Computed values

unsupported 6-cation-layer slab model of the brookite TiO$_{2}$ (001) surface, indexed on a 9.2 × 5.4 × 5.1 Å cell, with 5 H2O taken up on each face per 50 Å² cell | LDA on r2SCAN+rVV10 geometries (remark: not checked against measurements; these methods wrongly put other TiO2 phases below rutile) | energy with respect to bulk rutile (P42/mnm) and gas-phase H$_{2}$O at 0 K: -271.2 meV per cation | ΔE$_{bulk}$ of the parent crystal vs. rutile (P42/mnm): -31.7 meV per cation